1. monoclinic NbPtS4 [P2/m], 6 GPa: PBEsol calculated E_gap 0.0 eV